Computed values

| formula | case | functional | remark | ¹⁷O quadrupole coupling C_Q (eQV_zz/h) [MHz] |
|---|---|---|---|---|
| amorphous indium gallium zinc oxide with an atomic ratio of In:Ga:Zn = 4:2:3 | O atom (bonded to 2 In and 2 Zn; 2.46 Å from the defect) at an O vacancy (charge 0; the missing O was bonded to 3 In and 1 Zn; nearest metals In at 1.7 Å, In at 2.1 Å, Zn at 2.4 Å, In at 2.7 Å and Zn at 3.1 Å) | LAK on r2SCAN geometries | such values missed their lab check; a learned potential made the glass; it may ionize in a larger cell | 3.54 |